Compound  System  Functional  Remark  ε<sub>2</sub>, the smaller in-plane principal strain relative to bulk (tensile positive) [%]  Major principal in-plane strain referenced to the bulk lattice, tension positive [%]  Energy gained by relaxing the in-plane lattice [meV per cation]
a free-standing (010) film of 2 cation layers cut from polar orthorhombic (Pca21) Hf0.5Zr0.5O2  polar axis c, Hf and Zr in alternate planes, in-plane lattice relaxed, with areas as cut, bare  r²SCAN+rVV10  not checked against measurements; the film left that phase as it relaxed, and what it became depends on the search  -10.30  7.71  489.0